NaGdRu3Si3 (P4/nmm); r2SCAN; ρ 6.68 g cm⁻³; formation energy with respect to competing phases 18 meV atom⁻¹; atomisation energy per atom 5.48 eV atom⁻¹; DOS at E<sub>F</sub> 0.24 per eV per atom
hexagonal B<sub>8</sub>Bi<sub>2</sub>Sc<sub>5</sub> (P-6m2, #187); r2SCAN+rVV10; ρ 5.92 g cm⁻³; formation energy with respect to competing phases 84 meV atom⁻¹; atomisation energy per atom 5.87 eV atom⁻¹; DOS at E<sub>F</sub> 0.36 per eV per atom
trigonal SSb<sub>3</sub>Te<sub>2</sub> (P-3m1, #164); r2SCAN+rVV10; ρ 5.96 g cm⁻³; formation energy with respect to competing phases 10 meV atom⁻¹; atomisation energy per atom 2.90 eV atom⁻¹; DOS at E<sub>F</sub> 0.00 per eV per atom
rhombohedral AsIn<sub>7</sub>P<sub>6</sub> (R3, #146); r2SCAN+rVV10; ρ 4.89 g cm⁻³; formation energy with respect to competing phases 1 meV atom⁻¹; atomisation energy per atom 3.41 eV atom⁻¹